DFT results

With r2SCAN meta-GGA, we obtain for a defect pair of a F atom occupying an O lattice site and a missing Si atom in N₂OSi₂ (Cmc2₁) (charge -3, C1 symmetry, atom: the defect's F, with 1 Si as neighbours) an Einstein wavenumber ν̃_E in the stiffest direction with the remaining atoms held fixed of 727 cm-1, an Einstein-oscillator wavenumber ν̃_E for one atom vibrating along its second-stiffest axis in an otherwise rigid lattice of 233 cm-1 and a ν̃_E (softest axis, all other atoms fixed) of 197 cm-1. With r2SCAN-D4//PBE0-D3(BJ), we obtain for the gas-phase reaction TaCl3(NMe2)2 → TaCl3(NMe2) + NMe2 (remark: not checked against measurements) a reaction enthalpy for bond cleavage at 298 K of 284.2 kJ/mol. With B2GP-PLYP-D3(BJ)//ωB97X-D3(BJ), we obtain for the gas-phase dissociative electron attachment e⁻ + THF → C4H7O (SMILES [CH]1CCCO1) + H⁻ (parent molecule: tetrahydrofuran) (remark: not checked against measurements) a thermochemical threshold Eth(0 K) of 3.34 eV. With HSE06 on r2SCAN geometries, we obtain for an In atom (bonded to 5 O at 2.08 to 2.35 Å) in amorphous In-Ga-Zn oxide (In:Ga:Zn = 1:1:2) (defect-free, quenched sample 4) (remark: such values missed their lab check, which had only other elements; a learned potential made the glass) a ¹¹⁵In quadrupolar coupling constant C_Q of -262 MHz.